{"formula": "tetragonal TaCoNi₂", "sg": "P4/mmm, #123", "xc": "HSE06", "frequency of the lowest Γ-point optical mode (negative values denote imaginary frequencies) [1/cm]": 147.5}
{"formula": "AsSeCl", "sg": "P21/m", "xc": "vdW-DF2", "frequency of the lowest Γ-point optical mode (negative values denote imaginary frequencies) [1/cm]": 54.99, "threshold energy for strong absorption (10 per micrometer) [eV]": 2.098, "reflectivity at 589 nm [%]": 39.55, "index of refraction at 589 nm": 4.334, "imaginary part of the refractive index at 589 nm": 0.478, "index of refraction at 193 nm": 0.193}
{"formula": "tetragonal Ni₄BGe", "sg": "P4/mmm, #123", "xc": "optB88-vdW", "frequency of the lowest Γ-point optical mode (negative values denote imaginary frequencies) [1/cm]": 114.9}
{"formula": "trigonal Hf₆CO₂", "sg": "P3̄1m, #162", "xc": "PBEsol", "frequency of the lowest Γ-point optical mode (negative values denote imaginary frequencies) [1/cm]": 88.64}
{"formula": "rhombohedral Mg₃GeZn₃O₇", "sg": "R3m, #160", "xc": "SevenNet-0 (machine-learned potential)", "frequency of the lowest Γ-point optical mode (negative values denote imaginary frequencies) [1/cm]": -29.64}
{"formula": "orthorhombic C₂Cl₄N₃P", "sg": "Cmcm, #63", "case": "external pressure of 6 GPa", "xc": "PET-MAD-S 1.6+D3(BJ) (machine-learned potential)", "frequency of the lowest Γ-point optical mode (negative values denote imaginary frequencies) [1/cm]": 45.34}
{"formula": "trigonal GaAl₄BSb₆", "sg": "P3m1, #156", "xc": "PBEsol", "frequency of the lowest Γ-point optical mode (negative values denote imaginary frequencies) [1/cm]": 31.37}
{"formula": "cubic TiV₂Cr", "sg": "Fm3̄m, #225", "xc": "HISS", "frequency of the lowest Γ-point optical mode (negative values denote imaginary frequencies) [1/cm]": 121.5}
{"formula": "orthorhombic In₆N₃P₂As", "sg": "Pmm2, #25", "xc": "MACE-MPA-0 (machine-learned potential)", "frequency of the lowest Γ-point optical mode (negative values denote imaginary frequencies) [1/cm]": -214.5}
{"formula": "NaAs3O4Br2", "sg": "Amm2", "xc": "PBEsol", "frequency of the lowest Γ-point optical mode (negative values denote imaginary frequencies) [1/cm]": -126.7, "mean high-frequency relative permittivity": 6.766, "static refractive index n(0) averaged over directions": 2.601}
{"formula": "orthorhombic BaPdBi₂", "sg": "Cmcm, #63", "xc": "HISS", "frequency of the lowest Γ-point optical mode (negative values denote imaginary frequencies) [1/cm]": 21.38}
{"formula": "PbTe", "sg": "P63mc", "case": "on the lattice of HgTe", "xc": "MACE-MPA-0 (machine-learned potential)", "frequency of the lowest Γ-point optical mode (negative values denote imaginary frequencies) [1/cm]": -37.83}
{"formula": "HgCu8", "sg": "I4/mmm", "xc": "PBEsol", "frequency of the lowest Γ-point optical mode (negative values denote imaginary frequencies) [1/cm]": 98.77}
{"formula": "monoclinic BaSrCo₂Rh₄In₈", "sg": "P2/m, #10", "xc": "PBEsol", "frequency of the lowest Γ-point optical mode (negative values denote imaginary frequencies) [1/cm]": 56.23}
{"formula": "ScSbSe₃", "case": "2D sheet, strained +0.8% along both in-plane axes", "xc": "PET-OMAD-S (machine-learned potential)", "frequency of the lowest Γ-point optical mode (negative values denote imaginary frequencies) [1/cm]": 54.12}
{"formula": "trigonal HfVS₂Se₂", "sg": "P3̄m1, #164", "xc": "r2SCAN+rVV10", "frequency of the lowest Γ-point optical mode (negative values denote imaginary frequencies) [1/cm]": 26.15}
{"formula": "CaCd2AsSb", "sg": "P3m1", "xc": "optPBE-vdW", "frequency of the lowest Γ-point optical mode (negative values denote imaginary frequencies) [1/cm]": 53.38}
{"formula": "rhombohedral MgMoN₂", "sg": "R3̄m, #166", "xc": "SevenNet-0 (machine-learned potential)", "frequency of the lowest Γ-point optical mode (negative values denote imaginary frequencies) [1/cm]": 160.9}
{"formula": "WIr2Co", "sg": "I4/mmm", "xc": "HSE06", "frequency of the lowest Γ-point optical mode (negative values denote imaginary frequencies) [1/cm]": 94.11}
{"formula": "cubic RhSn₂", "sg": "Fm3̄m, #225", "xc": "HSE12s", "frequency of the lowest Γ-point optical mode (negative values denote imaginary frequencies) [1/cm]": 145.2}
{"formula": "tetragonal NaMgSb", "sg": "P4/nmm, #129", "xc": "PBEsol", "frequency of the lowest Γ-point optical mode (negative values denote imaginary frequencies) [1/cm]": 73.91}
{"formula": "orthorhombic TaWCo₃Al₃", "sg": "Pmm2, #25", "xc": "PBEsol", "frequency of the lowest Γ-point optical mode (negative values denote imaginary frequencies) [1/cm]": -28.12}
{"formula": "Nb2Co3Al", "sg": "P4/mmm", "xc": "PET-OMat-S (machine-learned potential)", "frequency of the lowest Γ-point optical mode (negative values denote imaginary frequencies) [1/cm]": 101.4}
{"formula": "rhombohedral PtCo₃Ni", "sg": "R3m, #160", "xc": "EAM (force field)", "frequency of the lowest Γ-point optical mode (negative values denote imaginary frequencies) [1/cm]": 56.52}